Computed values

Q: What does HSEsol+SOC give for the (010) surface of Pb2Cd2S3Te (space group Cm) (10.2 Å film)?
A: The IP is 5.3 eV.

Task: estimate the TASK result for the MgSr<sub>2</sub>S<sub>3</sub> (10-10) surface (space group P-3m1, trigonal) (10.5 Å film).
Answer: IP 4.4 eV

Q: What does r²SCAN+D3(BJ) give for a 2D sheet of BiYO<sub>2</sub>I<sub>2</sub> (remark: doubtful)?
A: The IP is 6.5 eV.

Q: What does optB88-vdW give for a 2D sheet of Mo<sub>3</sub>W<sub>2</sub>S<sub>2</sub>Se<sub>8</sub> (space group Cm, monoclinic) (2 layers)?
A: The IP is 5.4 eV.

Task: estimate the DFT-LDA result for a 2D sheet of SbAsTe<sub>3</sub> (space group C2/m, monoclinic) (2 layers).
Answer: IP 4.7 eV

Task: estimate the r2SCAN meta-GGA result for the (010) surface of Ba3MgGe2 (space group Ibam) (15.3 Å film).
Answer: IP 2.0 eV

Q: What does HSE06 hybrid DFT give for the Ga<sub>2</sub>MgTe<sub>4</sub> (101) surface (space group I-42m, tetragonal) (16.1 Å film)?
A: The IP is 5.9 eV.

Task: estimate the DFT-LDA result for a sheet of TeSe2 (space group C2) (3 layers).
Answer: IP 5.3 eV

Task: estimate the DFT-LDA result for the (001) surface of Ca2AsH (space group P4/nmm) (8.1 Å film).
Answer: IP 3.2 eV

Q: What does DFT (PBEsol) give for the CrNa<sub>2</sub>F<sub>4</sub> (010) surface (space group P2<sub>1</sub>/c, monoclinic) (18.7 Å film)?
A: The IP is 2.6 eV.

Task: estimate the MS2 result for the (100) surface of Cs2NbSeCl5 (space group I4mm) (14.6 Å film).
Answer: IP 6.4 eV

Q: What does r2SCAN meta-GGA give for the lead sesquioxide (001) surface (space group Pnma, orthorhombic) (8.8 Å film)?
A: The IP is 5.3 eV.